First-principles data

We ran DFT-r2SCAN on the (001) surface plane of LaSb3Se6 [P21/m, no. 11] and found that its valence band maximum below the vacuum level is 5.74 eV. We ran DFT-r2SCAN on the (100) surface plane of Hf2ZrN4 [Fd-3m, no. 227] and found that its valence band maximum below the vacuum level is 4.66 eV. We ran r2SCAN+rVV10 on the (001) surface of Rb2AgNbS4 [Fddd] and found that its valence band maximum below the vacuum level is 4.90 eV. We ran DFT-r2SCAN on the (010) surface plane of ZnAlON [Pmc21, no. 26] and found that its valence band maximum below the vacuum level is 5.72 eV. We ran DFT-r2SCAN on the (001) surface plane of Ruddlesden-Popper SrLa2Al2O7 [I4/mmm, no. 139] and found that its valence band maximum below the vacuum level is 4.25 eV. When the (100) surface plane of K3NaSe2 [P21/m, no. 11] is calculated with r2SCAN+rVV10, the valence band maximum below the vacuum level is 2.74 eV. We ran DFT-r2SCAN on the (102) surface plane of In3GaP4 [I-42m, no. 121] and found that its valence band maximum below the vacuum level is 5.44 eV. We ran r2SCAN+rVV10 on the (10-1) surface plane of antimony oxysulfide [P-1, no. 2] and found that its valence band maximum below the vacuum level is 5.50 eV. We ran r2SCAN+U on the (130) surface plane of Cu3VO6 [Cmc21, no. 36] and found that its valence band maximum below the vacuum level is 7.59 eV. We ran r2SCAN+rVV10 on the (110) surface of MgPo [F-43m] and found that its valence band maximum below the vacuum level is 5.66 eV. We ran DFT-r2SCAN on the (010) surface plane of olivine-type LiInGeO4 and found that its valence band maximum below the vacuum level is 6.78 eV. When the (001) surface of ZrSn2F8 [C2/m] is calculated with r2SCAN+rVV10, the valence band maximum below the vacuum level is 6.37 eV. When the (101) surface plane of Ba6Ga2O8(O2) [I4/m, no. 87] is calculated with DFT-r2SCAN, the valence band maximum below the vacuum level is 4.20 eV. When the (110) surface plane of CuHg2InS4 [Pmn21, no. 31] is calculated with r2SCAN+rVV10, the valence band maximum below the vacuum level is 5.39 eV. When the (10-10) surface plane of 2H-barium nickelate (spin polarisation off) is calculated with r2SCAN+U, the valence band maximum below the vacuum level is 4.20 eV. When the (20-1) surface of B-type Sc2O3 [C2/m] is calculated with DFT-r2SCAN, the valence band maximum below the vacuum level is 7.25 eV. When the (100) surface plane of pyrite-type SiN2 is calculated with DFT-r2SCAN, the valence band maximum below the vacuum level is 6.10 eV. We ran DFT-r2SCAN on the (100) surface plane of γ-nickel orthosilicate and found that its valence band maximum below the vacuum level is 6.48 eV. We ran DFT-r2SCAN on the (01-12) surface plane of barium cadmium niobate [P-3m1, no. 164] and found that its valence band maximum below the vacuum level is 5.69 eV. When the (10-11) surface plane of trechmannite (AgAsS2) is calculated with r2SCAN+rVV10, the valence band maximum below the vacuum level is 5.28 eV. When the (010) surface plane of CrOF [Pmn21, no. 31] is calculated with r2SCAN+U+rVV10, the valence band maximum below the vacuum level is 6.38 eV. We ran r2SCAN+rVV10 on the (011) surface of BiCu3S3 [P212121] and found that its valence band maximum below the vacuum level is 5.19 eV. In experiments on BiCu3S3 (P212121), the ionisation energy is 4.98 eV (XPS). We ran DFT-r2SCAN on the (001) surface of ScRuAl [P4/nmm] and found that its valence band maximum below the vacuum level is 2.94 eV. We ran r2SCAN+rVV10 on the (11-20) surface plane of yttrium orthoaluminate [P63cm, no. 185] and found that its valence band maximum below the vacuum level is 5.78 eV.